Within HSE06, the yttrium-silicon pair (Y_{Ge}–Si_{Ge}) in alpha-quartz GeO2 (charge 0, spin 1/2, about C1 symmetry, nucleus: Ge with 4 O at 1.73 to 1.80 Å, 1.8 Å from the atom with the most spin) (remark: a lower, rearranged state exists) is found to have a nuclear quadrupole coupling constant C_Q of ⁷³Ge of -18.8 MHz, a η_EFG of 0.71, an integrated spin magnetization in the atom's Voronoi volume of -0.008 electrons, a spin-up minus spin-down s occupation in the atom's PAW sphere of -0.006 electrons, a p-orbital spin population in the atom's PAW sphere of -0.014 electrons and a d-orbital spin population in the atom's PAW sphere of 0.006 electrons.